Computed values

a missing O atom near the interface of noncrystalline SiO2 with the β-Ga2O3(-201) surface (a-SiO2 side, 5.7 Å from interface 1, site with 2 Si nearest neighbors) was studied in HSE06 hybrid DFT (remark: one site in one model), where its net spin moment (charge state +1) equals 1 μB, its shortest distance across the vacancy, Si-Si (charge state +1) equals 3.04 Å and its largest Hirshfeld spin of one atom, on Si (charge state +1) equals 0.33 μB.
Within HSE06 hybrid DFT, a Si vacancy near the interface of nitrided SiO2 on the polar faces of 4H-SiC (3.8 Å into the 4H-SiC from interface 2, the C face, (000-1), of 4H-SiC against nitrided SiO2, at a site bonded to 4 C) (remark: one site in one model) is found to have a net spin moment (charge state -2) of 2 μB, a shortest distance across the vacancy, C-C (charge state -2) of 3.36 Å and a largest Hirshfeld spin of one atom, on C (charge state -2) of 0.57 μB.
Within HSE06 hybrid DFT, substitutional N on an O site near the amorphous HfO2/amorphous SiO2 interface (a-HfO2 side, 1.3 Å from interface 1, site with 3 Hf nearest neighbors) (remark: one site in one model) is found to have a net spin moment (charge state +5) of 0.00 μB, a length of the N atom's shortest bond, to O (charge state +5) of 1.206 Å and an intrinsic atomic orbital (IAO) charge of the N atom (charge state +5) of 0.36 e.
Within HSE06 hybrid DFT, Sb on Se's site in free-standing monolayer 1T-ZrSe2 (remark: such sites, shapes and spins missed their lab check) is found to have a net spin moment (charge +2) of 1 μB, a distance from the Sb atom to its nearest neighbour, Se (charge +2) of 2.67 Å, a Bader charge of the Sb atom (charge +2) of 0.06 e, a net spin moment (charge +1) of 0.0 μB, a distance from the Sb atom to its nearest neighbour, Se (charge +1) of 2.71 Å and a Bader charge of the Sb atom (charge +1) of -0.27 e.
an N dangling bond (backed by two Si) with added F near the interface of Si3N4 on the polar faces of Al0.25Ga0.75N (N-face (000-1) Al0.25Ga0.75N/a-Si3N4 interface 2, 1.8 Å into the Si3N4) was studied in HSE06 hybrid DFT (remark: one site in one model), where its net spin moment (charge state 0) equals 0.00 μB, its length of the F atom's shortest bond, to N (charge state 0) equals 1.440 Å and its intrinsic atomic orbital (IAO) charge of the F atom (charge state 0) equals -0.22 e.
Within r2SCAN meta-GGA, an added yttrium atom in amorphous SiOₓ at x = 1.5 (q = +1, cell-to-cell mean) (remark: the glass is a bond-switching model; charge or spin leaves the guest in some cells) is found to have a net spin moment (at the transition state of migration) of 0.0 μB, a distance from Y to its nearest atom (at the transition state of migration) of 2.00 Å and a strain energy of the glass (at the transition state of migration) of 6.62 eV.
Within HSE06+D3(BJ), an extra oxygen atom in an interstitial position near the boundary between HfO2 (amorphous) and WS2 (monolayer) (on the a-HfO2 side, 3.7 Å from interface 2, bonds to Hf: 2 at charge 0, 4 at charge -2) (remark: one site in one model; the defect moves or rebonds away from this site) is found to have a net spin moment (charge state 0) of 0.00 μB, a length of the O atom's shortest bond, to Hf (charge state 0) of 1.933 Å and an intrinsic atomic orbital (IAO) charge of the O atom (charge state 0) of -0.72 e.
Within HSE06 hybrid DFT, a silicon vacancy near the interface between SiO2 and Si0.5Ge0.5(001) strained to the Si lattice (z = 2.2 Å into Si0.5Ge0.5, with z = 0 at interface 1, site surrounded by 2 Ge and 2 Si nearest neighbours) (remark: one site in one model) is found to have a net spin moment (charge state -1) of 1 μB, a shortest distance across the vacancy, Si-Ge (charge state -1) of 2.57 Å and a largest Hirshfeld spin of one atom, on Si (charge state -1) of 0.25 μB.